Simulation summary

Crystal; Symmetry; Theory; CIELAB lightness; CIELAB a*; b*; Chroma in the CIE L*a*b* colour space
GeLa3Pt8; R3m, #160; r2SCAN; 78; -1; 1; 2